First-principles data

Task: estimate the r²SCAN result for Lu4Al2O9 (No. 14).
Answer: energy above hull 41 meV/atom, cohesive energy 7.00 eV/atom and density 7.70 g/cm³

Task: estimate the r²SCAN+rVV10 result for IrSe2 (No. 2).
Answer: electron mass within layers 1.3 m_e, electron density of states mass 3.4 m_e, effective density of conduction states at 300 K 1.6e+20 per cm³, distance to the next conduction band 0.23 eV, hole mass 0.51 m_e and hole mass within layers 0.46 m_e